Calculated properties

Formula, Space group, System, Theory, Remark, Result
Bi3 Cs1 Mg4, P4/mmm, -, r2SCAN, -, formation energy from the elements -0.5 eV/atom
Ba1 Cd1 In1 Pd1, R3m, -, HSE06, -, compression modulus 40 GPa
Br1 C3 N1, P21/m, -, LDA, doubtful: it relaxed to a cell whose proportions differ from the given one's by over 8%, lowest q = 0 optical phonon frequency ν_opt (minus sign if imaginary) 44.77 1/cm
Cu2Ga2Se3S, C2, at 3 GPa, r²SCAN+rVV10, -, V/N 20 Å³/atom